| compound | case | functional | remark | log10 of the net rate per site in s⁻¹, ignoring competing reactions (150 °C) | log10 of the net rate per site in s⁻¹, ignoring competing reactions (250 °C) | log10 of the net rate per site in s⁻¹, ignoring competing reactions (350 °C) |
|---|---|---|---|---|---|---|
| non-crystalline Si₃N₄ with 4.3 surface NH₂ and 4.3 surface NH per square nanometer | reaction [C2H3O2]* + Ru(acac)3 → acac* + [C2H3O2]Ru(acac)2 (Ru(acac)3 = tris(acetylacetonato)ruthenium) at a full inhibitor layer of acetic acid (bound by AcOH + NH2* → C2H3O2* + NH3; 4.3 per nm²), surface cell area 1.16 nm², p = 10 Pa | transition-state theory on r²SCAN+rVV10 | not checked against measurements; crowded by its periodic images; from a constrained structure, not a true saddle; its edge-sharing tetrahedra may be unusually reactive; one patch of a glass that a learned potential made; the final products' energy is unknown; the slab has a lower form; with estimated vibrations | -41.6 | -34.4 | -29.5 |